Simulation summary

PhSH adsorbed on bare Co(0001), coverage 1.19 per nm², intact
functional: rev-vdW-DF2
remark: at best metastable, as a reacted form is lower in r2SCAN+rVV10
length of the shortest adsorbate-to-surface S-Co bond: 2.22 Å

clean Si(001)-(2×1) under −1.5% biaxial strain, reaction AsH3(g) → AsH2* + H* (dissociative adsorption) at the two atoms of one dimer (bare Si and bare Si), 2.29 nm² cell
functional: r²SCAN+rVV10
change in activation energy on including ZPE, with the adsorbed state as the initial state: -0.08 eV
difference in zero-point energy between the transition state and the separated reactants: -0.01 eV
ΔZPE_ads before reaction: 0.07 eV
ZPE correction to the reaction energy, separated reactants → product: 0.07 eV